Computed values

| Formula | System | Theory | Remark | Result |
|---|---|---|---|---|
| hydroxylated α-cristobalite SiO$_{2}$(101) (single silanols, 4.9 OH/nm²) | band of the antisymmetric C-H stretch of CH2 bonded to C and Ru (2 modes per cell) at the reacting site after the step O-H* + Ru(EtCp)(dmpd) → O-Ru(dmpd)* + EtCpH (dmpd = 2,4-dimethylpentadienyl), cell area 1.6 nm² | r²SCAN+rVV10 | such values missed their lab check in r2SCAN+rVV10; the product may have lower forms | mean harmonic wavenumber weighted by IR intensity 3153 cm^-1; band position with Morse anharmonic correction 3021 cm^-1; vibrational wavenumber in the harmonic approximation with hydrogen exchanged for deuterium 2345 cm^-1 |
| (0001) surface of β-Si$_{3}$N$_{4}$ bearing 6.0 NH$_{2}$ and 6.0 NH per square nanometer | band of the C-C stretch of CH bonded to two C and Hf (the lower in wavenumber of 2 such; one mode per cell) at the reacting site after the step N-H* + HfCp(NMe2)3 → N-Hf(C5H5)(NMe2)2* + HNMe2, cell area 1.5 nm² | PBEsol | such values missed their lab check in r2SCAN+rVV10; the product may have lower forms | ν̃_harm 1139 cm^-1 |
| amorphous InGaZnO$_{4}$ with 6.9 OH/nm² | band of the torsion of OH bonded to Ga (mixed with the Ga-O stretch of O bonded to two Ga and two Zn; one mode per cell) at the reacting site before the step O-H* + O-ZnEt* → (O)2Zn* + C2H6 (earlier: ZnEt2 binds at O-H and loses Et as C2H6), cell area 1.2 nm² | r²SCAN+rVV10 | such values missed their lab check in r2SCAN+rVV10; one small patch, and a learned potential made the glass | ν̃_harm 496 cm^-1; vibrational wavenumber in the harmonic approximation with hydrogen exchanged for deuterium 363 cm^-1 |
| Si(001)-2×1 with all other surface sites capped by H | band of the symmetric C-H stretch of CH3 bonded to Si (one mode per cell) at the reacting site after the step SiH3CH3(g) → SiH3* + CH3* (at the two atoms of one dimer (bare Si and bare Si)), cell area 2.4 nm² | rev-vdW-DF2 | the product may have lower forms | ν̃_harm 2935 cm^-1 |